DFT results

The 30° basal-plane Shockley partial in hexagonal SiC in P6_3mc (4H polytype, Burgers vector 1/3⟨1-100⟩, line along ⟨11-20⟩, glide plane (0001), core structure: shuffle set, without the glide set's core column, dipole array with cores 17 Å apart) was studied in DFT (r2SCAN) (remark: not checked against measurements; the cell has little or no gap, so it may not be converged), where its smallest Si-C bond distance at the Si core equals 1.84 Å and its length of the most extended silicon–carbon bond at the silicon core equals 1.95 Å.